Simulation summary

the decomposition of adsorbed Al(iPr-amd)Cl2 to adsorbed AlCl2 and adsorbed N,N'-diisopropylacetamidinate on the NiAl(110) surface terminated by both aluminum and nickel (iPr-amd: N,N'-diisopropylacetamidinate) was studied in harmonic transition-state theory on optB88-vdW//rev-vdW-DF2 (remark: the same calculation in rev-vdW-DF2 missed its lab check on barriers), where its base-10 logarithm of the forward reaction rate constant in s⁻¹ at 200 °C equals 8.3, its base-10 logarithm of the forward reaction rate constant in s⁻¹ at 300 °C equals 9.1, its base-10 logarithm of the forward reaction rate constant in s⁻¹ at 400 °C equals 9.7, its log10(k_rev/s⁻¹) at 300 °C, per site at unit coverages equals 9.8 and its log10 of the reaction probability per gas-surface collision at 300 °C equals -0.3.
Within scalar-relativistic Hartree-Fock, an isolated system of one neutral ruthenium atom and one neutral gold atom (lowest-energy electronic solution found, classical scattering integral over the repulsive part of the pair potential, energy as ECM) (remark: not checked against measurements) is found to have a cross section for momentum transfer at an energy of 100 eV of 5.32 Å², a cross section for momentum transfer at an energy of 300 eV of 3.45 Å², a cross section for momentum transfer at an energy of 1000 eV of 2.04 Å² and a cross section for momentum transfer at an energy of 3000 eV of 1.16 Å².
A C atom (bonded to 3 H and Al; one of 2 alike) of intact adsorbed AlHMe2 on Si(100)-(2×1), with one OH and one H on each dimer, and every OH on the same side of the row (coverage 0.85 per nm²) was studied in r2SCAN ΔSCF on r2SCAN+rVV10 geometries (remark: not checked against measurements), where its core-level C 1s binding-energy shift (relative to C bonded to 3 H and Al in gaseous AlHMe2) equals -2.33 eV, its initial-state part of the C 1s shift (relative to C bonded to 3 H and Al in gaseous AlHMe2) equals -0.86 eV and its final-state (screening) part of the C 1s shift (relative to C bonded to 3 H and Al in gaseous AlHMe2) equals -1.47 eV.
the aqueous conversion of [Zn(C4H4O6)(H2O)5] (octahedral, singlet, ligand bound by 1 carboxyl O, protonated at alcohol O ×2) to [Zn(C4H4O6)(H2O)4] (octahedral, singlet, ligand bound by 2 carboxyl O, protonated at alcohol O ×2) (balanced by liquid water; ligand, in any protonation state: L-tartrate) was studied in PBE0-D3(BJ)/SMD//B3LYP-D4 with no outer waters (remark: not checked against measurements), where its ΔG° at 25 °C equals 4.0 kJ mol⁻¹.
AlEt3 adsorbed on Mo(110), with half a layer of O in threefold hollows (2×1) (0.89 intact molecules per nm²) was studied in r2SCAN+rVV10 (remark: at best metastable, as a reacted form is lower in r2SCAN+rVV10), where its net QTAIM charge of the adsorbate equals 0.27 e and its work function change upon adsorption equals -0.52 eV.
Cr_i in rhombohedral barium titanium oxide was studied in DD-RSH-CAM (remark: a lower state may be missing; this method missed its lab check on levels), where its 0–0 transition energy for electron capture starting from charge state +3 equals 3.24 eV, its structural relaxation energy after a defect of charge +3 captures an electron equals 1.09 eV, its average phonon energy ⟨ħω⟩ for electron trapping at a defect of charge +3 equals 79 meV, its lower limit on the Huang–Rhys factor for electron capture by a center of charge +3 equals 13.9, its classical ΔEb for nonradiative electron capture at charge +3 equals 1.05 eV and its PL band maximum ħω_max for radiative capture of a CBM electron in charge state +3 equals 2.14 eV.
An O atom (neighbours Ga at 1.88 Å (which has 4 O), Ga at 1.91 Å (4 O), Zn at 1.97 Å (3 O); 5.93 Å from the defect) at an O vacancy holding one H (charge 0; as H on metal; the missing O was bonded to 2 Ga and 2 Zn; nearest metals Zn at 1.8 Å, Zn at 2.2 Å, Ga at 2.7 Å, Ga at 3.1 Å and Ga at 3.4 Å) in In-Ga-Zn oxide (amorphous, 1:3:6 metal atomic ratio) was studied in LAK on r2SCAN geometries (remark: a learned potential made the glass; this form is never the stable one in HSE06), where its integrated s spin density within the atom's PAW sphere equals 0.010 electrons and its np↑ − np↓ within the atomic PAW sphere equals 0.058 electrons.
The reaction Et2S → C4H9S* + H* (by C-H scission, on the surface's metal atoms; Et2S = diethyl sulfide) on TiN(100) (clean surface) (supercell area of 1.16 nm²) was studied in r2SCAN+rVV10 (remark: this method missed its lab check on barriers), where its activation barrier relative to the adsorbed state equals 1.64 eV and its TS energy relative to separated reactants equals 0.57 eV.
Within transition-state theory on r2SCAN+rVV10, one NH3 molecule in amorphous hydrogenated silicon carbonitride (a-SiCN:H) containing 21 at.% hydrogen (Si46N32C26H28 model) (at the bottleneck of a single glass model, ring made of 9 Si, 4 C and 5 N, centered 1.39 Å from the nearest atom of the undeformed glass, closest gas–glass pair H–H at 1.69 Å) (remark: not checked against measurements; the glass is a bond-switching model; may hold only below about 10^0 Pa; for the intact gas, which may also react with the glass; uncertain by an order of magnitude or more; a real film may be far more permeable) is found to have a log₁₀[P/(mol m⁻¹ s⁻¹ Pa⁻¹)] (that cell, dilute gas, 25 °C) of -49.5.
Within r2SCAN-D4/SMD//B3LYP-D4 with 12 explicit outer waters, the aqueous equilibrium [Mn(OH)3(H2O)2]⁻ ⇌ [Mn(OH)4]²⁻ + H2O + H⁺ (remark: the same calculation in ωB97M-V/SMD missed its lab check; the method's mean absolute error on like measurements is 2.6 log units) is found to have a −log Ka at 25 °C of 11.6.
Within r²SCAN, an O atom (bonded to 2 Ga and 2 Zn at 1.94 to 2.09 Å) in In-Ga-Zn oxide (amorphous, 1:1:2 metal atomic ratio) (quenched structure 6, no defects) (remark: such values missed their lab check; a learned potential made the glass) is found to have an electric quadrupole coupling constant C_Q of the O-17 nucleus of -1.61 MHz and an EFG tensor asymmetry of 0.30.
Within r2SCAN+rVV10, Si adatom on free-standing monolayer 2H-MoTe2 (remark: the same atoms are lower as another defect; not checked against measurements) is found to have a formation energy when neutral (from diamond-structure Si) of 3.41 eV.
Within PBE0-D3(BJ)//ωB97X-D3(BJ), the gas-phase dissociative ionization e⁻ + YCl2(OEt) → YCl(OEt)⁺ + Cl + 2 e⁻ (remark: not checked against measurements) is found to have a thermodynamic energy threshold E_thr at 0 K of 11.12 eV.
Within r2SCAN+rVV10//rev-vdW-DF2, RuH2(PF3)3* on Ru(0001) (remark: the same calculation in rev-vdW-DF2 missed its lab check; some starts fell apart, so it may be short-lived) is found to have a formation energy relative to Ru(s), HF(g), PH3(g) and H2(g) of -9.72 eV.
Within rev-vdW-DF2, the band of the rock of NH2 bonded to two Hf (4 modes per cell) on aminated monoclinic HfO2(001), with 3.8 bridging NH2 and 3.8 bridging OH per nm² (simulation cell of 1.1 nm²) (remark: not checked against measurements) is found to have an IR intensity per cell with the field normal to the surface of 0.9 km/mol.
Within ωB97M-V/SMD//B3LYP-D4, the second intermediate in the aqueous cleavage of the Si-O bond of Si(OH)2F-OSiH3 (a cluster model of SiO2) by water (helped by acetic acid) (3 further explicit waters, etchant at 1 mol/L, associative path; at this point: adduct) is found to have a Wiberg bond order (WBO) of the silicon–oxygen bond to the leaving group of 0.67, an IAO atomic charge at the Si centre of 1.91 e and an IAO charge on the leaving O of -1.02 e.